Computed values

harmonic transition-state theory on rev-vdW-DF2 gives bond scission in adsorbed NHNH to give 2 NH* on Ir(100) (remark: this method missed its lab check on barriers) a 200 °C forward rate constant, log10(k/s⁻¹) of 8.4, a 300 °C forward rate constant, log10(k/s⁻¹) of 9.3, a 400 °C forward rate constant, log10(k/s⁻¹) of 9.9, a lg(k_rev/s⁻¹) at 300 °C, site-normalised, unit coverages of 3.1 and a common logarithm of the reaction probability per molecule striking the surface from the gas at 300 °C of 0.0.

harmonic transition-state theory on RPBE//rev-vdW-DF2 gives the reaction Co(iPr-amd)2* → Co(iPr-amd)* + iPr-amd* on Co/Si-terminated CoSi(100) precovered with 1.9 N(CH3)2 per nm² (1.56 nm² cell, iPr-amd: N,N'-diisopropylacetamidinate) (remark: close to its periodic image, so may depend on the cell's size; the barrier may be far too high, as the path may not begin at the reactant's lowest pose; the surface itself rearranges; the layer rearranges into a higher form than its reference, and a lower one may exist; only an estimate, as no saddle converged; may be too fast, as any rise to the separated fragments isn't counted; may be bound too weakly, as this method favours another spin; the reactant is unbound in this method, so this means little) a 200 °C forward rate constant, log10(k/s⁻¹) of -13.1, a 300 °C forward rate constant, log10(k/s⁻¹) of -8.5 and a 400 °C forward rate constant, log10(k/s⁻¹) of -5.3.

harmonic transition-state theory on RPBE//rev-vdW-DF2 gives the surface step SiH3N(CH3)2* → N(CH3)2* + SiH3* on Si-terminated C54-TiSi2(111) with a preadsorbed Cl coverage of 10.3 nm⁻² (1.36 nm² cell) (remark: the surface itself rearranges; the layer rearranges into a lower form than its reference; it may split as it lands; the layer has a lower arrangement that the search missed; the barrier may be too high, as the path starts above the reactants' lowest state; counts from the reactant's rearranged layer; the top may be too high, as its layer is in a higher form than the reactant's; may include a further rebuilding of the surface; DFT didn't follow the whole path; may be too fast, as any rise to the separated fragments isn't counted; the reactant is unbound in this method, so this means little) a 200 °C forward rate constant, log10(k/s⁻¹) of -26.1, a 300 °C forward rate constant, log10(k/s⁻¹) of -19.7 and a 400 °C forward rate constant, log10(k/s⁻¹) of -15.3.

harmonic transition-state theory on RPBE//rev-vdW-DF2 predicts that the reaction Ru(EtCp)(dmpd)* → Ru(CH3C(CH2)CHC(CH2)CH2)(EtCp)* + H* on Ru(10-15) precovered with 1.2 dmpd per nm² (1.69 nm² cell, dmpd: 2,4-dimethylpentadienyl) (remark: may be too fast, as any rise to the separated fragments isn't counted; the reactant is unbound in this method, so this means little) has a 200 °C forward rate constant, log10(k/s⁻¹) of 4.3, a 300 °C forward rate constant, log10(k/s⁻¹) of 5.8 and a 400 °C forward rate constant, log10(k/s⁻¹) of 6.8.

harmonic transition-state theory on r²SCAN+rVV10//rev-vdW-DF2 gives the reaction hfac* → CF3CCHC(CF3)O* + O* on Al/Cu-terminated θ-CuAl2(101) (hfac: hexafluoroacetylacetonate) (remark: the same calculation in rev-vdW-DF2 missed its lab check on barriers; the surface itself rearranges; further bonds break past the saddle) a 200 °C forward rate constant, log10(k/s⁻¹) of 8.0, a 300 °C forward rate constant, log10(k/s⁻¹) of 8.9 and a 400 °C forward rate constant, log10(k/s⁻¹) of 9.5.

harmonic transition-state theory on RPBE//rev-vdW-DF2 gives Ta(CH3O)4* dissociation into Ta(CH3O)3* + CH3O* on the nitrogen-terminated (10-11) surface of ε-TaN a 200 °C forward rate constant, log10(k/s⁻¹) of 9.4, a 300 °C forward rate constant, log10(k/s⁻¹) of 10.3, a 400 °C forward rate constant, log10(k/s⁻¹) of 10.9 and a lg(k_rev/s⁻¹) at 300 °C, site-normalised, unit coverages of 6.3.

harmonic transition-state theory on RPBE//rev-vdW-DF2 predicts that the reaction Ni(iPr-amd)2* → Ni(CH3CH(CH3)NC(CH3)NC(CH3)CH3)(iPr-amd)* + H* on Al/Ni-terminated NiAl(110) precovered with 7.3 CH3 per nm² (1.64 nm² cell, iPr-amd: N,N'-diisopropylacetamidinate) (remark: may be too fast, as any rise to the separated fragments isn't counted; the reactant is unbound in this method, so this means little) has a 200 °C forward rate constant, log10(k/s⁻¹) of -4.5, a 300 °C forward rate constant, log10(k/s⁻¹) of -1.6 and a 400 °C forward rate constant, log10(k/s⁻¹) of 0.4.

harmonic transition-state theory on r²SCAN+rVV10//rev-vdW-DF2 predicts that splitting of Hf(CH3)2* into Hf(CH3)* + CH3* on the mixed hafnium/nitrogen-terminated HfN(100) surface (remark: the same calculation in rev-vdW-DF2 missed its lab check on barriers) has a 200 °C forward rate constant, log10(k/s⁻¹) of -1.7, a 300 °C forward rate constant, log10(k/s⁻¹) of 0.8, a 400 °C forward rate constant, log10(k/s⁻¹) of 2.6 and a lg(k_rev/s⁻¹) at 300 °C, site-normalised, unit coverages of 7.0.

harmonic transition-state theory on optB88-vdW//rev-vdW-DF2 predicts that the dissociation of adsorbed HI into adsorbed H and I on Mo(110) with 10.7 preadsorbed F atoms per nm² (1.12 nm² cell) (remark: the same calculation in rev-vdW-DF2 missed its lab check on clean surfaces' barriers; an adsorbed state may be short-lived; the layer has a lower arrangement that the search missed; the layer rearranges into a higher form than its reference, and a lower one may exist; the saddle is mainly another motion than the bond's breaking) has a 200 °C forward rate constant, log10(k/s⁻¹) of 13.0, a 300 °C forward rate constant, log10(k/s⁻¹) of 13.1 and a 400 °C forward rate constant, log10(k/s⁻¹) of 13.1.

harmonic transition-state theory on optB88-vdW//rev-vdW-DF2 predicts that the reaction NiCl* + H* → Ni* + HCl* on Ni/Si-terminated NiSi(010) (axes b < a < c) (remark: the same calculation in rev-vdW-DF2 missed its lab check on barriers; the surface itself rearranges) has a log10 k_fwd (s⁻¹ per site, unit coverages) at 200 °C of -2.7, a log10 k_fwd (s⁻¹ per site, unit coverages) at 300 °C of 0.2, a log10 k_fwd (s⁻¹ per site, unit coverages) at 400 °C of 2.2 and a lg(k_rev/s⁻¹) at 300 °C, site-normalised, unit coverages of 11.0.

harmonic transition-state theory on rev-vdW-DF2 gives RhCl(CO)(ads) → RhCl(ads) + CO(ads) on O-covered Rh(211), initial O coverage 15.0 atoms nm⁻² (1.07 nm² cell) (remark: this method missed its lab check on clean surfaces' barriers; the surface itself rearranges; the layer rearranges into a higher form than its reference, and a lower one may exist; the search may have missed a lower arrangement of the layer) a 200 °C forward rate constant, log10(k/s⁻¹) of -9.9, a 300 °C forward rate constant, log10(k/s⁻¹) of -5.6 and a 400 °C forward rate constant, log10(k/s⁻¹) of -2.6.

harmonic transition-state theory on r²SCAN+rVV10//rev-vdW-DF2 predicts that the reaction CuI* + Zn* → ZnI* + Cu* on Cu(111) (remark: the same calculation in rev-vdW-DF2 missed its lab check on barriers; no saddle, and the path may rise further) has a log10 k_fwd (s⁻¹ per site, unit coverages) at 200 °C of 10.4.

harmonic transition-state theory on r²SCAN+rVV10//rev-vdW-DF2 predicts that the reaction SiH2OCH(CH3)2* → SiHOCH(CH3)2* + H* on Si/Ti-terminated Ti5Si3(0001) (remark: the same calculation in rev-vdW-DF2 missed its lab check on barriers; run without spin, with rev-vdW-DF2's change with spin added; the program warned about an electronic state; the barrier may be too low, as DFT didn't follow the whole path) has a 200 °C forward rate constant, log10(k/s⁻¹) of 6.0, a 300 °C forward rate constant, log10(k/s⁻¹) of 7.3, a 400 °C forward rate constant, log10(k/s⁻¹) of 8.1 and a lg(k_rev/s⁻¹) at 300 °C, site-normalised, unit coverages of 0.2.

harmonic transition-state theory on optB88-vdW//rev-vdW-DF2 predicts that the reaction Me-amd* → CH3NC(CH3)NCH2* + H* on Al/Ru-terminated RuAl(110) (Me-amd: N,N'-dimethylacetamidinate) (remark: the same calculation in rev-vdW-DF2 missed its lab check on barriers) has a 200 °C forward rate constant, log10(k/s⁻¹) of 7.6, a 300 °C forward rate constant, log10(k/s⁻¹) of 8.4, a 400 °C forward rate constant, log10(k/s⁻¹) of 9.0 and a lg(k_rev/s⁻¹) at 300 °C, site-normalised, unit coverages of 4.5.

harmonic transition-state theory on RPBE//rev-vdW-DF2 gives the reaction MoBr2* + H* → MoBr* + HBr* on Si-terminated Mo5Si3(110) (remark: no saddle, and the path may rise further) a log10 k_fwd (s⁻¹ per site, unit coverages) at 200 °C of -8.6, a log10 k_fwd (s⁻¹ per site, unit coverages) at 300 °C of -4.5, a log10 k_fwd (s⁻¹ per site, unit coverages) at 400 °C of -1.6 and a lg(k_rev/s⁻¹) at 300 °C, site-normalised, unit coverages of 13.1.

harmonic transition-state theory on optB88-vdW//rev-vdW-DF2 gives the reaction Mo((CH3)3CN)2(N(CH3)2)2* → Mo((CH3)3CN)(N(CH3)2)2* + (CH3)3CN* on Si-terminated tetragonal MoSi2(112) precovered with 2.4 N(CH3)2 per nm² (1.65 nm² cell) (remark: the same calculation in rev-vdW-DF2 missed its lab check on clean surfaces' barriers; the surface itself rearranges; the layer rearranges into a higher form than its reference, and a lower one may exist; may be too fast, as any rise to the separated fragments isn't counted) a 200 °C forward rate constant, log10(k/s⁻¹) of -8.7, a 300 °C forward rate constant, log10(k/s⁻¹) of -5.1, a 400 °C forward rate constant, log10(k/s⁻¹) of -2.5 and a log10(sr) at 300 °C, with sr the reactive sticking coefficient without blocking by the layer of -8.3.

harmonic transition-state theory on r²SCAN+rVV10//rev-vdW-DF2 predicts that the dissociation of adsorbed Rh(CH2CHCH2)(CO)2 into adsorbed Rh(CO)2 and CH2CHCH2 on mixed Al/Rh-terminated RhAl(110) precovered with 15.8 aluminum atoms per nm² (1.01 nm² cell) (remark: the same calculation in rev-vdW-DF2 missed its lab check on clean surfaces' barriers; the surface itself rearranges; DFT didn't follow the whole path; the saddle is mainly another motion than the bond's breaking; may be too fast, as any rise to the separated fragments isn't counted) has a 200 °C forward rate constant, log10(k/s⁻¹) of 12.7, a 300 °C forward rate constant, log10(k/s⁻¹) of 12.9, a 400 °C forward rate constant, log10(k/s⁻¹) of 13.0 and a common logarithm of the reaction probability per molecule striking the surface from the gas at 300 °C of 0.0.

harmonic transition-state theory on optB88-vdW//rev-vdW-DF2 gives the reaction Al(hfac)(CH3)* → Al(hfac)* + CH3* on Al/Cu-terminated η2-CuAl(001) (axes b < c < a) (hfac: hexafluoroacetylacetonate) (remark: the same calculation in rev-vdW-DF2 missed its lab check on barriers) a 200 °C forward rate constant, log10(k/s⁻¹) of -0.7, a 300 °C forward rate constant, log10(k/s⁻¹) of 1.6, a 400 °C forward rate constant, log10(k/s⁻¹) of 3.2 and a lg(k_rev/s⁻¹) at 300 °C, site-normalised, unit coverages of 6.6.

harmonic transition-state theory on r²SCAN+rVV10//rev-vdW-DF2 gives the reaction Ni(CH2CHCH2)(Cp)* → Ni(CH2CCH2)(Cp)* + H* on Ni-terminated δ-Ni2Si(100) (axes b < a < c) precovered with 13.4 Si per nm² (1.05 nm² cell) (remark: the same calculation in rev-vdW-DF2 missed its lab check on clean surfaces' barriers; the surface itself rearranges; may be too fast, as any rise to the separated fragments isn't counted) a 200 °C forward rate constant, log10(k/s⁻¹) of -12.7, a 300 °C forward rate constant, log10(k/s⁻¹) of -8.1, a 400 °C forward rate constant, log10(k/s⁻¹) of -4.8 and a common logarithm of the reaction probability per molecule striking the surface from the gas at 300 °C of -4.3.

harmonic transition-state theory on rev-vdW-DF2 gives HCl* dissociation to Cl* + H* on Si-terminated CoSi2(111) at a preadsorbed N density of 5.4 nm⁻² (1.12 nm² cell) (remark: this method missed its lab check on clean surfaces' barriers; the surface itself rearranges; the layer rearranges into a lower form than its reference; an adsorbed state may be short-lived; only a state on top of the layer, and a chemisorbed one may have been missed; counts from the reactant's rearranged layer; may include a further rebuilding of the surface; the layer is metastable) a 200 °C forward rate constant, log10(k/s⁻¹) of 11.1, a 300 °C forward rate constant, log10(k/s⁻¹) of 11.2 and a 400 °C forward rate constant, log10(k/s⁻¹) of 11.4.

harmonic transition-state theory on r²SCAN+rVV10//rev-vdW-DF2 predicts that the reaction Hf(N(CH3)2)3(Cp)* + H* → Hf(N(CH3)2)2(Cp)* + HN(CH3)2* on Si-terminated HfSi(210) (axes b < c < a) (remark: the same calculation in rev-vdW-DF2 missed its lab check on barriers; only an estimate, as no saddle converged) has a log10 k_fwd (s⁻¹ per site, unit coverages) at 200 °C of -6.2, a log10 k_fwd (s⁻¹ per site, unit coverages) at 300 °C of -3.1, a log10 k_fwd (s⁻¹ per site, unit coverages) at 400 °C of -0.8 and a lg(k_rev/s⁻¹) at 300 °C, site-normalised, unit coverages of -18.6.